First-principles data

Crystal	System	Functional	Remark	Result
gaseous ZnBr	name: zinc monobromide	ωB97M-V without VV10//ωB97X-D3(BJ)	-	μ_tot 2.60 D
neutral Mo atom interacting with a neutral Tl atom in vacuum	lowest state identified, negative values mean the thallium end is negative	scalar-relativistic r²SCAN	-	electric dipole moment μ(r = 0.4 Å) -3.88 D; electric dipole moment μ(r = 0.45 Å) -1.88 D; electric dipole moment μ(r = 0.5 Å) -3.93 D; electric dipole moment μ(r = 0.6 Å) -5.94 D; electric dipole moment μ(r = 0.7 Å) -5.04 D; electric dipole moment μ(r = 0.8 Å) -4.47 D
neutral Cr atom interacting with a neutral Br atom in vacuum	lowest state identified, negative values mean the bromine end is negative	scalar-relativistic r²SCAN	-	electric dipole moment μ(r = 1.2 Å) -0.33 D; electric dipole moment μ(r = 1.3 Å) -1.01 D; electric dipole moment μ(r = 1.4 Å) -1.38 D; electric dipole moment μ(r = 1.5 Å) -1.66 D; electric dipole moment μ(r = 1.6 Å) -1.93 D; electric dipole moment μ(r = 1.8 Å) -2.54 D
gaseous ReF	name: rhenium monofluoride	ωB97M-V without VV10//ωB97X-D3(BJ)	a ground state's spin is unsure	μ_tot 2.37 D
gaseous GaMe2I	name: iododimethylgallium	ωB97M-V without VV10//ωB97X-D3(BJ)	-	μ_tot 2.77 D
neutral Mo atom interacting with a neutral In atom in vacuum	lowest state identified, negative values mean the indium end is negative	scalar-relativistic r²SCAN	-	electric dipole moment μ(r = 0.8 Å) -4.49 D; electric dipole moment μ(r = 0.9 Å) -4.97 D; electric dipole moment μ(r = 1 Å) -5.45 D; electric dipole moment μ(r = 1.1 Å) -5.58 D; electric dipole moment μ(r = 1.2 Å) -5.07 D; electric dipole moment μ(r = 1.3 Å) -5.10 D
gaseous AlH2(NMe2)	-	PBE0-D3(BJ)	-	molecular dipole 0.97 D; energy of the highest occupied molecular orbital -6.48 eV; calculated frontier orbital energy gap 5.61 eV; zero-point correction 251.5 kJ/mol; standard molar entropy at 298 K 313 J/(mol K); harmonic vibrational frequency of the most intense IR band 1929 cm⁻¹
neutral Ti atom interacting with a neutral Nb atom in vacuum	lowest state identified, negative values mean the niobium end is negative	scalar-relativistic r²SCAN	-	electric dipole moment μ(r = 0.6 Å) -2.66 D; electric dipole moment μ(r = 0.7 Å) -2.44 D; electric dipole moment μ(r = 0.8 Å) -1.13 D; electric dipole moment μ(r = 0.9 Å) 0.73 D; electric dipole moment μ(r = 1 Å) 0.67 D; electric dipole moment μ(r = 1.1 Å) 0.60 D
gaseous Zn(tmeda)(C3H9SSi)2 (C3H9SSi has SMILES C[Si](C)(C)[S-])	from the crystal with space group C2/c, 6 formula units per primitive cell, an ordered model of a disordered crystal	rev-vdW-DF2	-	total dipole moment μ_tot 6.02 D; ⟨Zn–S⟩ 2.245 Å; ⟨Zn–N⟩ 2.246 Å
gaseous V(NtBu)(NH2)3	-	PBE0-D3(BJ)	-	molecular dipole 0.47 D; energy of the highest occupied molecular orbital -6.50 eV; calculated frontier orbital energy gap 5.75 eV; zero-point correction 532.3 kJ/mol; standard molar entropy at 298 K 474 J/(mol K); harmonic vibrational frequency of the most intense IR band 751 cm⁻¹
gaseous Zr(C15H27NSi)(C5H5)(Me) (C15H27NSi has SMILES Cc1c(C)c(C)[c-]([Si](C)(C)[N-]C(C)(C)C)c1C)	from the crystal with space group Pna21, 4 formula units per primitive cell, an ordered model of a disordered crystal	rev-vdW-DF2	-	total dipole moment μ_tot 1.69 D; ⟨Zr–N⟩ 2.151 Å; ⟨Zr–C⟩ 2.531 Å
neutral S atom interacting with a neutral Ni atom in vacuum	lowest state identified, negative values mean the nickel end is negative	scalar-relativistic r²SCAN	-	electric dipole moment μ(r = 0.5 Å) 0.27 D; electric dipole moment μ(r = 0.6 Å) 3.55 D; electric dipole moment μ(r = 0.7 Å) 4.92 D; electric dipole moment μ(r = 0.8 Å) 3.81 D; electric dipole moment μ(r = 0.9 Å) 3.12 D; electric dipole moment μ(r = 1 Å) 0.98 D
gaseous NbOCl	name: chlorooxoniobium	ωB97M-V without VV10//ωB97X-D3(BJ)	-	μ_tot 4.53 D
gaseous Rh(CH3C(O)CHC(CH2)O)(C2H4)2	-	ωB97X-D3(BJ)	-	μ_tot 1.66 D
gaseous RhH(EtCp)(SiH3)(CO)	-	ωB97X-D3(BJ)	-	μ_tot 3.22 D
an isolated pair of neutral Sn and Ta atoms	lowest electronic state found, positive if the Ta end is positive	scalar-relativistic r²SCAN	-	electric dipole moment μ(r = 1.5 Å) 2.57 D; electric dipole moment μ(r = 1.6 Å) 2.19 D; electric dipole moment μ(r = 1.8 Å) 0.89 D; electric dipole moment μ(r = 2 Å) 1.59 D; electric dipole moment μ(r = 2.2 Å) 2.06 D; electric dipole moment μ(r = 2.4 Å) 2.14 D